the intermetallic ZrAu2 (110) surface in I4/mmm (5.0 Å thick film) was studied in DFT (LDA) (remark: doubtful), where its work function equals 4.44 eV.

Substitutional cadmium on the silver site (Cd_Ag) in intermetallic Ag2Zn7 in P-31m (substitution level 1/6) was studied in DFT-r2SCAN, where its unit-cell parameter a equals 4.865 Å, its lattice parameter c equals 6.613 Å, its average distance from the impurity site to the 12 nearest atoms equals 2.821 Å and its volume change per atom equals 1.410 %.